Simulation summary

Crystal & Symmetry & Functional & Elastic constant C44 [GPa] & Poisson's ratio (Hill average) & Longitudinal speed of sound in a polycrystal [km/s] & Transverse speed of sound in a polycrystal [km/s] & Elastic Debye temperature [K] \\
\hline
Ti2WCu6 & P6/mmm & PET-MAD-S 1.6 (machine-learned potential) & 32.04 & 0.323 & 4.962 & 2.539 & 360.4 \\